First-principles data

Crystal & Symmetry & Case & Method & Remark & Result \\
\hline
α-cristobalite SiO2(101) surface with 4.9 single silanol groups/nm² & - & reaction O-H* + InEt3 → O-InEt2* + C2H6 (first ligand exchange), 1.63 nm² supercell & r2SCAN+rVV10 & - & H-C distance at the transition state (a bond that the reaction forms) 1.52 Å; In-O distance at the transition state (a bond that the reaction forms) 2.64 Å; O-H distance at the transition state (a bond that the reaction breaks) 1.13 Å; In-C distance at the transition state (a bond that the reaction breaks) 2.41 Å; lower bound on the transition state's imaginary frequency 576 cm-1 \\
La atom inserted into amorphous Ti35Al15N50 & - & starting positions at the largest voids, after relaxation, mean over sites & r2SCAN meta-GGA & this method missed its lab check; a learned potential made the glass; single hops understate the barrier to diffusion & barrier of the easiest single hop 2.17 eV \\
6-coordinate surface site on α-AlF3(01-12) & - & reaction Al(acnac)2* + F* + Hacnac(g) → Al(acnac)3* + HF(g) (acnac = 4-iminopent-2-en-2-olate) at a top Al atom (originally bonded to 6 F), 1.92 nm² surface cell & r2SCAN+rVV10 & not checked against measurements; a state may be metastable; crowded by its periodic images & reaction energy of the ligand's uptake 2.02 eV \\
gas-phase protolysis MoO2(acac)2 + N2H4 → MoO2(NH2NH)(acac) + Hacac & - & Hacac: acetylacetone (enol), acac: acetylacetonate & r2SCAN-D4//ωB97X-D3(BJ) & the same calculation in ωB97M-V missed its lab check on activation energies; the saddle lies below the separated products & activation enthalpy at 298 K (from separated reactants, singlet path) 4.5 kJ/mol \\
N on O's site in amorphous InGaZnO4 (cooled at 270 K/ps) & - & at an O site originally bonded to Ga at 1.87 Å, Ga at 1.92 Å, In at 2.18 Å, Zn at 2.22 Å & r2SCAN meta-GGA & a learned potential made the glass; not checked against measurements, and a related check on crystals missed; a single hole may be bound too weakly; one site in one model; may include the glass's own relaxation; includes a lasting rearrangement of the glass & effective correlation energy U 0.00 eV \\
the reaction CH3C(N)NCH2O* + O* → CH3C(N)NCHO* + OH* on Cu(111) & - & - & harmonic transition-state theory on r2SCAN+rVV10//rev-vdW-DF2 & the same calculation in rev-vdW-DF2 missed its lab check on barriers & log10 of the forward rate constant in s⁻¹ (200 °C, per site at unit coverages) 3.1; log10 of the forward rate constant in s⁻¹ (300 °C, per site at unit coverages) 4.8; log10 of the forward rate constant in s⁻¹ (400 °C, per site at unit coverages) 6.1; log10 of the backward rate constant in s⁻¹ (300 °C, per site at unit coverages) -4.2 \\
Hf & P63/mmc & in shear on (10-10) along [-12-10], other stresses relaxed & r2SCAN meta-GGA & - & strain energy (at 12.2% shear strain) 54.6 meV/atom; strain energy (at 14% shear strain) 65.9 meV/atom \\
shorted Hf0.5Zr0.5O2-based FeCAP (Pca21 phase, (111) orientation) with Rh(111) electrodes & - & 6 cation planes thick, ordered alloy, fcc Rh strained to fit the film, abrupt single-domain model, polarization counted from cubic fluorite, with 1/2 H added for each outermost cation at its top interface, polarized toward the top interface & r2SCAN+rVV10 & not checked against measurements & shift of the top interface's electron barrier from the stoichiometric interface's 0.01 eV \\
amorphous oxide with a metal composition of In:Ga:Zn = 1:4:1 & - & O atom (bonded to 3 Ga; 2.77 Å from the defect) at an O vacancy holding one H (charge -1; as H on metal; the missing O was bonded to 1 In, 1 Ga and 1 Zn; nearest metals Ga at 1.7 Å, In at 2.0 Å, Zn at 2.2 Å, Ga at 3.2 Å and Ga at 3.7 Å) & r2SCAN meta-GGA & not checked against measurements; a learned potential made the glass; metals trap two of the electrons, and in HSE06 such forms are almost never as stable as charge +1; without the cell's charged background, about 0.2 eV higher per unit of positive charge; with the core hole its sign may differ & initial-state O 1s binding-energy shift (relative to its element's mean in the defect-free film) 0.43 eV; initial-state O 1s binding-energy shift (relative to the same atom without the defect) 0.11 eV \\
C interstitial near the SiO2/4H-SiC(1-100) interface & - & within the a-SiO2 film, 1.0 Å away from interface no. 2, (1 C, 3 Si)-coordinated at net charge +2, (1 C, 2 Si)-coordinated at net charge -2 & r2SCAN meta-GGA & one site in one model; shallow levels aren't counted; includes a wider rearrangement of the stack; the defect moves or rebonds away from this site & stable charge across the gap of 4H-SiC 0.00 e \\
perovskite (BaTiO3)_8 cell with Gd occupying 2 of the Ba positions and 1 more left vacant & - & lowest-energy config. found, stress = 0, SG P4mm & HSE06 on r2SCAN+rVV10 geometries & not checked against measurements; functionals give different forms of the perovskite cell; 4f levels left out & calculated band gap 3.5 eV \\
monoclinic HfO2 & P21/c & pair made of a S substitutional on O and a S substitutional on O, charge +1, spin 1/2, on the O site with 3 Hf at a mean 2.08 Å and the O site with 3 Hf at a mean 2.08 Å, about C1 symmetry, nucleus: O with 4 Hf at 2.14 to 2.26 Å, 2.97 Å from the atom with the most spin & HSE06 hybrid DFT & this charge is never the stable one; the sign means little, as η is near 1 & quadrupole coupling eQVzz/h of ¹⁷O -0.64 MHz; field-gradient asymmetry η 0.91 \\
wurtzite GaN & P63mc & pair made of a B substitutional on Ga and a Be interstitial defect, charge 0, C1 but nearly Cs symmetry, local vibrational mode: the 10th highest of 13, in a phonon gap & r2SCAN meta-GGA & - & share of the mode's kinetic energy (on a Ga 2.09 Å from the defect's Be) 0.02 \\
amorphous In-Ga-Zn oxide (In:Ga:Zn = 3:2:1) & - & In atom (bonded to 5 O; 3.13 Å from the defect) at an O vacancy (charge 0; the missing O was bonded to 1 In, 1 Ga and 1 Zn; nearest metals Zn at 1.5 Å, Ga at 1.7 Å, In at 2.5 Å, In at 3.1 Å and Ga at 3.4 Å) & HSE06 on r2SCAN geometries & such values missed their lab check, which had only other elements; a learned potential made the glass & quadrupole coupling C_Q of ¹¹⁵In -425 MHz \\
Si(111), with one OH on each top Si atom & - & band of the symmetric C-H stretch of CH3 bonded to Si (3 modes per cell) at the reacting site after the step O-H* + SiMe3(NMe2) → O-SiMe3* + HNMe2, 1.2 nm² cell & r2SCAN+rVV10 & an idealized termination; the product may have lower forms & harmonic wavenumber of the band's lowest mode 3000 cm-1; harmonic wavenumber of the band's highest mode 3017 cm-1; harmonic wavenumber (as seen by a field normal to the surface) 3015 cm-1; harmonic wavenumber (as seen by a field parallel to the surface) 3007 cm-1 \\
HfZrO4 & Pc & pair made of a Ga substitutional on Hf and a La substitutional on Zr, polar orthorhombic phase, Hf and Zr in alternate (001) planes, charge -2, atom: O with 1 Hf at 2.03 Å and 2 Zr at 2.11 to 2.12 Å, 2.7 Å from the defect & PBEsol ΔSCF on r2SCAN geometries & such values missed their lab check & core-level O 1s binding-energy shift (relative to the same site in the perfect crystal) -0.81 eV; core-level O 1s binding-energy shift (relative to the mean over O's sites in the perfect crystal) -0.59 eV \\
alpha-Si3N4 & P31c & Y on Si's site, on the 6c site with 4 N neighbours at a mean 1.74 Å & DD-RSH-CAM & - & distance from the Y atom to its nearest neighbour, N (charge -3) 2.10 Å; displacement of the Y atom from the lattice site (charge -3) 0.25 Å \\
reaction Ir(EtCp)(chd)* + O* → Ir(cyclo[CH2CHCHCHCHCH])(EtCp)* + OH* on Ir(111) precovered with 5.0 O per nm² & - & 1.61 nm² cell, chd: 1,3-cyclohexadiene & rev-vdW-DF2 & this method missed its lab check on clean surfaces' barriers; an adsorbed state may be short-lived & activation barrier from the separately adsorbed reactants 1.15 eV \\
amorphous In-Zn mixed oxide with a molar In-to-Zn ratio of 1:2 & - & Zn atom (bonded to 4 O; 3.22 Å from the defect) (the higher in coupling of 2 such) at an O vacancy (charge 0; the missing O was bonded to 2 In and 2 Zn; nearest metals In at 1.7 Å, Zn at 2.1 Å, Zn at 2.4 Å, In at 2.6 Å and Zn at 3.2 Å) & r2SCAN meta-GGA & such values missed their lab check; a learned potential made the glass; it may ionize in a larger cell & quadrupole coupling C_Q of ⁶⁷Zn 27.2 MHz; field-gradient asymmetry η 0.62 \\
antipolar orthorhombic (Pbca) Hf0.5Zr0.5O2 with Ba on 6.25% of the cation sites and compensating vacancies on 3.12% of the O sites & - & clamped to the polar phase's (111) plane at 0% biaxial strain, in its own lowest orientation, one quasi-random Hf15Zr15Ba2O62 cell & DFT (PBEsol) & not checked against measurements & energy relative to the polar Pca21 film -21.9 meV per formula unit \\
reaction Cu(hfac)* + H* → Cu* + Hhfac* on Al/Cu-terminated η2-CuAl(001) (axes b < c < a) & - & Hhfac: hexafluoroacetylacetone (enol), hfac: hexafluoroacetylacetonate & harmonic transition-state theory on r2SCAN+rVV10//rev-vdW-DF2 & the same calculation in rev-vdW-DF2 missed its lab check on barriers; the saddle is only one stage's, and another may be higher; DFT didn't follow the whole path & log10 of the forward rate constant in s⁻¹ (200 °C, per site at unit coverages) -2.6; log10 of the forward rate constant in s⁻¹ (300 °C, per site at unit coverages) 0.2; log10 of the forward rate constant in s⁻¹ (400 °C, per site at unit coverages) 2.1; log10 of the backward rate constant in s⁻¹ (300 °C, per site at unit coverages) 6.9 \\
bare C54-TiSi2(001) & - & surface Si atom (bonded to 2 Si and 4 Ti, and to Si of the adsorbate; 0.2 Å below the adsorbate-free surface's top heavy atom) beside intact adsorbed SiH2(NHtBu)2, coverage 0.64 per nm² & PBEsol ΔSCF on r2SCAN+rVV10 geometries & its lab check passed, but had no case like this; the thin slab distorts; the surface is metastable, as it has a lower form; at best metastable, as a reacted form is lower & core-level Si 2p3/2 binding energy (from the Fermi level, calibrated to one measured line) 99.11 eV; core-level Si 2p3/2 binding-energy shift (relative to the substrate's own line) -0.05 eV \\
CuAu-I ordered InGaAs2 & - & pair made of a Te substitutional on As and an In vacancy, atomically ordered alloy, global-minimum geometry for each charge state q & HSE06 hybrid DFT & it may have changed its form; not checked against measurements & transition level above the valence band top at +2% biaxial strain in the (001) plane (-1/-2) 0.463 eV \\
amorphous In-Ga mixed oxide with a molar In-to-Ga ratio of 1:5 & - & Ga atom (bonded to 4 O; to 5 O without the defect; 3.87 Å from the defect) at an O vacancy (charge +2; the missing O was bonded to 3 Ga; nearest metals Ga at 2.1 Å, Ga at 2.5 Å, Ga at 2.8 Å, Ga at 3.1 Å and Ga at 3.2 Å) & r2SCAN meta-GGA & such values missed their lab check; a learned potential made the glass & quadrupole coupling C_Q of ⁷¹Ga 24.5 MHz; field-gradient asymmetry η 0.07 \\